Simulation summary

## CuInF4 (Cmmm)
MS2 results
remark: doubtful
density of states within about 0.2 eV of the Fermi level: 0.249 states/eV per atom
spin polarisation near the Fermi level: -78.44 %

## MoHfS₄, nanosheet
optB86b-vdW results
density of states within about 0.2 eV of the Fermi level: 0.619 states/eV per atom

## Re₂SSe₃ (P3m1), fixed W₂SSe₃ cell
PBEsol results
density of states within about 0.2 eV of the Fermi level: 0.829 states/eV per atom

## In2SSeTe (R3m)
PBE+D3(BJ) results
density of states within about 0.2 eV of the Fermi level: 0.261 states/eV per atom

## rutile niobium(IV) oxide, P = 9 GPa
r2SCAN results
density of states within about 0.2 eV of the Fermi level: 0.426 states/eV per atom

## YLuPCl (R3m)
PBE results
density of states within about 0.2 eV of the Fermi level: 0.365 states/eV per atom
mean Fermi velocity: 5.193 10⁵ m/s

## Ge2Al2Te5 (P-3m1), at 2 GPa
LDA results
remark: doubtful
density of states within about 0.2 eV of the Fermi level: 0.153 states/eV per atom

## TiCo2Al (P4/mmm), -0.8% uniaxial strain along [001]
PBE results
density of states within about 0.2 eV of the Fermi level: 0.668 states/eV per atom
mean Fermi velocity: 2.913 10⁵ m/s